formula	space group	case	theory	density of states within about 0.2 eV of the Fermi level [states/eV per atom]
GaPd2SiSr(100)	P4/nmm	4.3 Å film	HSE03	0.326